1L HfSe2 contacted by AuIn2(111)
functional: r2SCAN+rVV10
unrelaxed work of separation: 0.453 J/m²
spacing: 2.75 Å
work function of the contact: 4.18 eV
change of vacuum level on adding the sheet: 0.736 eV

1L MoSi2N4 contacted by CoSi2(111)
functional: r2SCAN+rVV10
unrelaxed work of separation: 0.328 J/m²
spacing: 3.36 Å
work function of the contact: 5.14 eV
change of vacuum level on adding the sheet: -0.372 eV